{"compound": "clean (0001) surface of ruthenium", "system": "reaction Ru(tmm)(CO)3 → Ru(tmm)(CO)2* + CO* (Ru(tmm)(CO)3 = tricarbonyl(trimethylenemethane)ruthenium) at a full inhibitor layer of benzoic acid (bound by PhCOOH → C7H5O2* + ½ H2; 1.9 per nm²), less one molecule per cell,, supercell area 1.57 nm², p_gas = 10 Pa", "method": "transition-state theory on optB88-vdW//r2SCAN+rVV10", "remark": "not checked against measurements; from a constrained structure, not a true saddle; the product can fall back, so it assumes a further step that takes 1 s; with estimated vibrations", "log10 of the net turnover frequency in s⁻¹ at 150 °C, neglecting competing reactions": 3.4, "log10 of the net turnover frequency in s⁻¹ at 250 °C, neglecting competing reactions": 2.8, "log10 of the net turnover frequency in s⁻¹ at 350 °C, neglecting competing reactions": 2.3}
{"compound": "monoclinic HfO2(001) after amination to coverages of 3.8 nm⁻² bridging NH2 and 3.8 nm⁻² bridging OH", "system": "reaction O-H* + MoO2Cl2 → O-MoO2Cl* + HCl at a full inhibitor layer of aniline (bound by aniline + NH2* → C6H6N* + NH3; 3.8 per nm²), less one molecule per cell,, surface cell area 1.06 nm²", "method": "r2SCAN+rVV10", "remark": "not checked against measurements; from a constrained structure, not a true saddle; the slab has a lower form; the true top may be higher", "ΔE‡ relative to the separated reactants [eV]": -0.22, "transition-state energy relative to the adsorbed state [eV]": 1.37, "transition-state destabilization by the inhibitor (positive if raised), inhibited minus uninhibited surface at their respective best sites [eV]": 0.51}
{"compound": "clean (110) surface of tungsten", "system": "reaction [C6H5N]H* + HfCp(OMe)3 → [C6H5N]Hf(C5H5)(OMe)2* + MeOH (HfCp(OMe)3 = (cyclopentadienyl)trimethoxohafnium) at a full inhibitor layer of aniline (bound by aniline → C6H6N* + ½ H2; 2.7 per nm²), surface cell area 1.48 nm²", "method": "rev-vdW-DF2//r2SCAN+rVV10", "remark": "not checked against measurements", "ΔE‡ relative to the separated reactants [eV]": 0.33, "transition-state energy relative to the adsorbed state [eV]": 1.08, "ΔE, separated reactants → adsorbed products [eV]": 0.13, "reaction energy including product desorption, relative to the separated reactants [eV]": 0.49}
{"compound": "amorphous Si3N4 with 4.3 NH2 and 4.3 NH per 100 Å² of surface", "system": "reaction N-H* + Ru(acac)2(CO)2 → N-Ru(acac)(CO)2* + Hacac (Ru(acac)2(CO)2 = bis(acetylacetonato)dicarbonylruthenium), supercell area 2.33 nm², p_gas = 10 Pa", "method": "transition-state theory on ωB97M-V//r2SCAN+rVV10", "remark": "r2SCAN+rVV10 missed its lab check on sticking probabilities; its edge-sharing tetrahedra may be unusually reactive; one patch of a glass that a learned potential made; the saddle may be that of another motion; the slab has a lower form", "log10 of the net turnover frequency in s⁻¹ at 150 °C, neglecting competing reactions": -11.1, "log10 of the net turnover frequency in s⁻¹ at 250 °C, neglecting competing reactions": -8.5, "log10 of the net turnover frequency in s⁻¹ at 350 °C, neglecting competing reactions": -6.7, "log10 of the net turnover frequency in s⁻¹ at 450 °C, neglecting competing reactions": -5.7}
{"compound": "clean (111) surface of copper", "system": "reaction Ru(EtCp)(dmpd) → Ru(dmpd)* + EtCp* (Ru(EtCp)(dmpd) = (2,4-dimethylpentadienyl)(ethylcyclopentadienyl)ruthenium) at a full inhibitor layer of 3-hexyne (bound by hexyne → C6H9* + ½ H2; 2.7 per nm²), supercell area 1.48 nm², p_gas = 10 Pa", "method": "transition-state theory on rev-vdW-DF2//r2SCAN+rVV10", "remark": "not checked against measurements; a surface atom is drawn up, over an unknown barrier; from a constrained structure, not a true saddle; the final products' energy is unknown; with estimated vibrations", "log10 of the net turnover frequency in s⁻¹ at 150 °C, neglecting competing reactions": -35.3, "log10 of the net turnover frequency in s⁻¹ at 250 °C, neglecting competing reactions": -28.8, "log10 of the net turnover frequency in s⁻¹ at 350 °C, neglecting competing reactions": -24.4}
{"compound": "a-SiO2 (4.1 OH/nm²)", "system": "reaction [C6H5O]* + HfCl4 → Cl* + [C6H5O]HfCl3 at a full inhibitor layer of phenol (bound by phenol + OH* → C6H5O* + H2O; 4.1 per nm²), surface cell area 1.45 nm²", "method": "optB88-vdW//r2SCAN+rVV10", "remark": "not checked against measurements; one patch of a glass that a learned potential made; the slab has a lower form", "ΔE‡ relative to the separated reactants [eV]": 1.76, "transition-state energy relative to the adsorbed state [eV]": 2.46, "ΔE, separated reactants → adsorbed products [eV]": -0.03, "reaction energy including product desorption, relative to the separated reactants [eV]": 0.82}
{"compound": "clean (110) surface of molybdenum", "system": "reaction Ta(NtBu)(NMe2)3 → C10H26N4Ta* + H* (by C-H scission; Ta(NtBu)(NMe2)3 = (tert-butylimido)tris(dimethylamido)tantalum) at a full inhibitor layer of aniline (bound by aniline → C6H6N* + ½ H2; 2.6 per nm²), surface cell area 1.54 nm²", "method": "r2SCAN+rVV10", "remark": "not checked against measurements; an unconfirmed saddle", "ΔE‡ relative to the separated reactants [eV]": 0.98, "transition-state energy relative to the adsorbed state [eV]": 1.93, "transition-state destabilization by the inhibitor (positive if raised), inhibited minus uninhibited surface at their respective best sites [eV]": 4.48}
{"compound": "pristine TiN(100)", "system": "reaction MoO2Cl2 → MoO2Cl2* (between the inhibitors) at a full inhibitor layer of 2,2,6,6-tetramethyl-3,5-heptanedione (enol) (bound by Hthd → C11H19O2* + ½ H2; 1.7 per nm²), surface cell area 1.78 nm²", "method": "r2SCAN+rVV10", "remark": "not checked against measurements; its electronic state is in doubt; the top may be a constrained point on the way into the layer", "ΔE‡ relative to the separated reactants [eV]": -1.32}
{"compound": "fluorine-functionalized amorphous Al2O3 at a coverage of 7.2 F/nm²", "system": "reaction F* + HfCl4 → Cl* + HfFCl3 at a full inhibitor layer of aniline (bound by aniline → aniline*; 0.9 per nm²), surface cell area 1.11 nm²", "method": "ωB97M-V//r2SCAN+rVV10", "remark": "not checked against measurements; in the adsorbed product the ligand only bridges to the surface; one patch of a glass that a learned potential made; the slab has a lower form", "ΔE, separated reactants → adsorbed products [eV]": -1.51}
{"compound": "clean NiSi(010) (Pnma setting, b the shortest axis)", "system": "reaction Hf(NMe2)4 → Hf(NMe2)3* + NMe2* (with further changes of bonds; Hf(NMe2)4 = tetrakis(dimethylamido)hafnium), surface cell area 1.13 nm²", "method": "RPBE//r2SCAN+rVV10", "remark": "r2SCAN+rVV10 missed its lab check on barriers; a lower path may exist; crowded by its periodic images; other bonds change too; the slab has a lower form", "transition-state energy relative to the adsorbed state [eV]": 1.18, "ΔE‡ relative to the separated reactants [eV]": 1.07}
{"compound": "bare cubic TaN(100), distorted", "system": "tricarbonyl(1,3-cyclohexadiene)ruthenium adsorbed, 1.54 nm² cell", "method": "transition-state theory on rev-vdW-DF2//r2SCAN+rVV10", "remark": "not checked against measurements; a structure isn't fully relaxed; its electronic state is in doubt; the ideal slab's distortion is peculiar to this cell", "Arrhenius parameter E_a of molecular desorption at 250 °C [eV]": 2.73, "150 °C rate constant for desorption as the intact molecule, as log10(k/s⁻¹)": -10.6, "250 °C rate constant for desorption as the intact molecule, as log10(k/s⁻¹)": -4.3, "350 °C rate constant for desorption as the intact molecule, as log10(k/s⁻¹)": -0.1, "450 °C rate constant for desorption as the intact molecule, as log10(k/s⁻¹)": 2.9}
{"compound": "hydroxylated monoclinic ZrO2 (-111) surface with a bridging OH density of 4.5 nm⁻²", "system": "reaction O-H* + HfCl4 → O-HfCl3* + HCl at a full inhibitor layer of acetic acid (bound by AcOH + OH* → C2H3O2* + H2O; 4.5 per nm²), less one molecule per cell,, supercell area 1.33 nm², p_gas = 10 Pa", "method": "transition-state theory on ωB97M-V//r2SCAN+rVV10", "remark": "not checked against measurements; with estimated vibrations", "log10 of the net turnover frequency in s⁻¹ at 150 °C, neglecting competing reactions": 1.3, "log10 of the net turnover frequency in s⁻¹ at 250 °C, neglecting competing reactions": 3.8, "log10 of the net turnover frequency in s⁻¹ at 350 °C, neglecting competing reactions": 4.1}
{"compound": "amorphous WO3 with 4.1 OH per nm² (a model of tungsten's native oxide), carrying the product of O-H* + Ru(EtCp)(dmpd) → O-Ru(EtCp)* + Hdmpd", "system": "reaction Ru(EtCp)* + H2 → RuH* + EtCpH, surface cell area 1.46 nm²", "method": "HSE06-D3(BJ)//r2SCAN+rVV10", "remark": "not checked against measurements; a lower path may exist; one patch of a glass that a learned potential made; the precursor's own reaction is doubtful", "transition-state energy relative to the adsorbed state [eV]": 1.27, "ΔE‡ relative to the separated reactants [eV]": 0.80}
{"compound": "bare Pt(111)", "system": "reaction C5H7O2* + H2O → Hacac + OH* at a full inhibitor layer of acetylacetone (enol) (bound by Hacac → C5H7O2* + ½ H2; 2.4 per nm²), 1.67 nm² cell, gas at 10 Pa", "method": "transition-state theory on r2SCAN+rVV10", "remark": "this method missed its lab check on layers' densities and losses; a higher saddle may lie on the way; other bonds change too; the loss may only thin the layer", "log10 of the net turnover frequency in s⁻¹ at 150 °C, neglecting competing reactions": -11.0, "log10 of the net turnover frequency in s⁻¹ at 250 °C, neglecting competing reactions": -8.7, "log10 of the net turnover frequency in s⁻¹ at 350 °C, neglecting competing reactions": -7.0, "log10 of the net turnover frequency in s⁻¹ at 450 °C, neglecting competing reactions": -5.9}